Y2CBi (R-3m, #166) by r²SCAN -> average Bader volume of Y 15.8 Å3, average Bader volume of C 21.2 Å3, average Bader volume of Bi 38.4 Å3
BaDy2S4 (Pnma) by r²SCAN+rVV10 (remark: 4f levels left out) -> bandgap pressure coefficient αP -40.6 meV/GPa, theoretical band gap volume deformation potential 2.69 eV, theoretical rate of change of the minimum vertical gap with the natural logarithm of volume 2.69 eV, bulk modulus 66.2 GPa
La2PtAuZn4 (Amm2, #38) by r²SCAN -> density of states at the Fermi level 0.50 per eV per atom
LiPb2YSe4 (P2/m, #10) by r²SCAN shifted to the HSE06 gap + SOC -> long-wavelength index of refraction 3.13, high-frequency dielectric constant 9.77, real part of the complex refractive index at 589 nm 3.73, long-wavelength birefringence 0.151, birefringence (λ = 589 nm) 0.297, threshold energy for direct absorption of 1 per micrometer 1.43 eV
Rb2Li2TeSe (P4mm) by r²SCAN+rVV10 -> mh* (ab plane) 0.81 m₀, hole eff. mass (c direction) 11 m₀
Hf5In3P (P6_3/mcm, #193) by r²SCAN -> ε2 at 3 eV excluding the intraband (Drude) term 12, ε2 at 5 eV excluding the intraband (Drude) term 10
VGaAl2 (I4/mmm, #139) by r²SCAN -> spectral reflectance R(λ) at 450 nm 56 %, spectral reflectance R(λ) at 550 nm 58 %, spectral reflectance R(λ) at 633 nm 55 %, spectral reflectance R(λ) at 650 nm 54 %
Fe4Ir2GaGe (P-4m2) by r²SCAN -> volume dependence of the magnetic moment, ∂ln m/∂ln V 0.86, bulk modulus 198 GPa
VTeSe4 (C2/m) by r²SCAN+rVV10 -> electric field gradient Vzz at V -6.05 ×10²¹ V/m², ηQ(V) 0.53, modulus of the vanadium nuclear quadrupole coupling e²Qq/h 7.60 MHz, highest pure quadrupole resonance frequency of vanadium 1.58 MHz, electric field gradient Vzz at Te 6.65 ×10²¹ V/m², ηQ(Te) 0.24
Zr8NiCu3 (P4/mmm) by r²SCAN -> ε2 at 0.5 eV excluding the intraband (Drude) term 65, ε2 at 0.75 eV excluding the intraband (Drude) term 57, ε2 at 1 eV excluding the intraband (Drude) term 45, ε2 at 1.25 eV excluding the intraband (Drude) term 38, ε2 at 1.5 eV excluding the intraband (Drude) term 32, ε2 at 2 eV excluding the intraband (Drude) term 22
RePCl9 (P-1, #2) by HSE06 -> theoretical minimum direct band gap 2.78 eV
Rb3GaBi2 (Ibam, #72) by HSE06 -> theoretical bandgap 0.45 eV
PbMgIn2I6 (R3) by r²SCAN+rVV10 -> shortest Mg–I distance 2.90 Å, shortest Pb–I distance 3.17 Å, shortest In–I distance 3.46 Å
CoNbTe2 (P3m1) by r²SCAN+rVV10 -> electric field gradient Vzz at Co -0.25 ×10²¹ V/m², ηQ(Co) 0.00, modulus of the cobalt nuclear quadrupole coupling e²Qq/h 2.49 MHz, highest pure quadrupole resonance frequency of cobalt 0.535 MHz, electric field gradient Vzz at Nb 3.30 ×10²¹ V/m², ηQ(Nb) 0.00
Sr4Ag3Al (Pmm2, #25) by r²SCAN -> spectral reflectance R(λ) at 450 nm 51 %, spectral reflectance R(λ) at 550 nm 63 %, spectral reflectance R(λ) at 633 nm 61 %, spectral reflectance R(λ) at 650 nm 61 %
MnCu3 (Pm-3m) by r²SCAN -> average Bader volume of Mn 11.2 Å3, average Bader volume of Cu 12.8 Å3
La8Sb5Te (I-4, #82) by r²SCAN+rVV10 -> electric field gradient Vzz at Te 7.47 ×10²¹ V/m², ηQ(Te) 0.00
RbKSn2As2 (P3m1) by r²SCAN+rVV10 shifted to the HSE06 gap -> refractive index at 589 nm (E ⊥ c) 4.03, n (E ∥ c, λ = 589 nm) 2.92
AgZr2F11 (Ibam, #72) by r²SCAN shifted to the HSE06 gap -> long-wavelength index of refraction 1.65, high-frequency dielectric constant 2.71, real part of the complex refractive index at 589 nm 1.70, long-wavelength birefringence 0.260, birefringence (λ = 589 nm) 0.315, Abbe number (νd) 14
SrAuScTe3 (Pnma, #62) by r²SCAN+rVV10 -> average Bader volume of Sr 20.2 Å3, average Bader volume of Au 24.8 Å3, average Bader volume of Sc 12.1 Å3, average Bader volume of Te 38.2 Å3
NiCuAu6 (I4/mmm, #139) by r²SCAN -> atomic volume 15.9 Å^3/atom
Ag3ScF7 (Cm, #8) by r²SCAN -> Ag 4d PDOS at EF (states/eV/Ag atom) 1.37, Sc 3d PDOS at EF (states/eV/Sc atom) 0.035, F 2p PDOS at EF (states/eV/F atom) 0.24
C12H25NO5 (P1, #1) by HSE06 -> theoretical minimum direct band gap 6.69 eV, theoretical band gap in the presence of spin-orbit coupling 6.51 eV
CaY5 (Cm, #8) by r²SCAN -> elastic stiffness C44 23.0 GPa, elastic stiffness C55 26.2 GPa, elastic stiffness C66 24.8 GPa, elastic stiffness C15 -0.8 GPa, elastic stiffness C25 6.0 GPa, elastic stiffness C35 3.6 GPa
VP2S6 (P1, #1) by r²SCAN+rVV10 -> shear modulus of elasticity 17.3 GPa, Young's modulus 42.3 GPa, Poisson coefficient 0.22, ρ_calc 2.66 g/cm^3, bulk modulus 21.2 GPa, universal elastic anisotropy index 3.3
BaPd3Ge2 (P6/mmm, #191) by r²SCAN -> atomic volume 19.8 Å^3/atom
Sr2Pd3Bi5 (Cmc2_1, #36) by r²SCAN+rVV10 -> plasma energy ħω_p 2.14 eV, rms Fermi velocity ⟨v_F²⟩^(1/2) 3.64 ×10⁵ m/s, λ × ρ0 42.7 ×10⁻¹⁶ Ω m², lowest Drude plasma frequency 1.56 eV, Drude plasma energy (maximum over directions) 2.54 eV, resistivity–mean free path product along the best axis 32.5 ×10⁻¹⁶ Ω m²
TlAg2AuF8 (P-1, #2) by r²SCAN -> average Bader volume of Tl 15.6 Å3, average Bader volume of Ag 18.3 Å3, average Bader volume of Au 17.8 Å3, average Bader volume of F 13.7 Å3
Sr3Pd2Au (Cmmm, #65) by r²SCAN -> CIELAB lightness 79, CIELAB a* -1, b* 7, C* (CIELAB color) 7
C15H13NO3 (P-1, #2) by r²SCAN+rVV10 -> heat of formation -0.18 eV/atom
Mn5B3 (I4/mcm) by r²SCAN -> atomic volume 9.1 Å^3/atom
NbFe3 (R-3m, #166) by r²SCAN -> average Bader volume of Nb 15.1 Å3, average Bader volume of Fe 12.7 Å3